| crystal | symmetry | system | functional | remark | result |
|---|---|---|---|---|---|
| Ba$_{2}$GeTe$_{2}$Se$_{2}$ | P2$_{1}$/m, No. 11 | $\mathrm{N_{Se}}$ center, in the growth that favours it most | r2SCAN+rVV10 with HSE06 band edges | further charges may be stable | formation energy with the Fermi level at midgap 2.91 eV |
| zinc-blende ZnS | - | $\mathrm{V_{Zn}}$-$\mathrm{Ag_{Zn}}$ complex | r²SCAN | the host may rearrange around Ag_Zn–v_Zn(0); Ag_Zn–v_Zn can rearrange into a lower defect | (-1/0) CTL above the VBM 0.34 eV |
| MnFeAl$_{2}$(010) surface | Pmmm, No. 47 | 2 Al termination above MnFe and, on the other side, MnFe termination above 2 Al | r²SCAN | - | γ$_{avg}$ 2.23 J/m^2; mean tensile surface stress averaged over in-plane directions -0.4 N/m |
| Zr$_{5}$Te$_{8}$(11$\bar{1}$) surface | C2/m, No. 12 | 2 Te termination above Zr$_{2}$Te$_{2}$ | r2SCAN+rVV10 | - | Δz of surface Te (positive away from the slab center) 0.14 angstrom |
| ordered Ga$_{0.25}$Al$_{0.75}$P(100) surface | P$\bar{4}$3m, No. 215 | Ga (out of GaAl) termination above 2 P and, on the other side, Al (out of GaAl) termination above 2 P | r²SCAN | - | γ$_{avg}$ 1.36 J/m^2; unoccupied surface-state depth (E$_{c}$ − E$_{ss}$) 0.60 eV; mean tensile surface stress averaged over in-plane directions -0.3 N/m |
| ordered MgTe$_{0.25}$Se$_{0.75}$ | R3m, No. 160 | $\mathrm{Se_{i}}$ center | r2SCAN+rVV10 with HSE06 band edges | further charges may be stable | E$_{ZPL}$ (hole capture, initial charge -1) 2.00 eV; E$_{rel}$ (h⁺ capture at q = -1) 1.29 eV; average phonon energy for hole capture in charge state -1 17 meV; Huang–Rhys factor (lower bound) for hole capture in the -1 charge state 75.1; classical hole capture barrier from the configuration coordinate diagram (initial charge -1) 0.10 eV; luminescence band maximum for radiative capture of a hole by the defect with charge -1 0.71 eV |
| Zn2TaN3 | Cmc21 | Fe on Zn's site | HSE06 | - | (0/+1) CTL above the VBM 1.81 eV; (0/+1) CTL below the CBM 1.68 eV; (-1/0) CTL above the VBM 3.29 eV; (-1/0) CTL below the CBM 0.20 eV |
| SnTaO$_{3}$ | C2, No. 5 | $\mathrm{V_{Sn}}$ center, site 2a at 0 0.33 0 | HSE06 | further charges may be stable; From another starting structure this defect rearranged the whole cell, so a lower form exists, its energies are upper limits, and its levels may be wrong | (+1/+2) CTL above the VBM 0.06 eV; (+1/+2) CTL below the CBM 0.00 eV; (0/+1) CTL above the VBM 0.06 eV; (0/+1) CTL below the CBM 0.00 eV |